When trigonal CaTlSbCl6 [P312] is calculated with LDA (remark: doubtful: it includes the strain energy of another functional's geometry), the ΔEf is -1.55 eV/atom.

We ran HSE06 on tetragonal TiMo5 [P4/mmm] (remark: doubtful: it includes the strain energy of another functional's geometry) and found that its ΔEf is -0.08 eV/atom.